[HSE06] O dangling bond (backed by one Si) with added H near the interface of SiO2 on Si0.75Ge0.25(001) strained to Si, depth in a-SiO₂ = 5.4 Å, relative to interface 1 (remark: one site in one model; a lower structure may be missing; this method missed its lab check): binding energy (positive if bound) relative to interstitial H 5.4 Å into the amorphous SiO2 (Fermi level at the VBM of Si0.75Ge0.25) = 4.21 eV, binding energy (positive if bound) relative to interstitial H 5.4 Å into the amorphous SiO2 (Fermi level at mid-gap of Si0.75Ge0.25) = 4.21 eV, binding energy (positive if bound) relative to interstitial H 5.4 Å into the amorphous SiO2 (Fermi level at the CBM of Si0.75Ge0.25) = 3.45 eV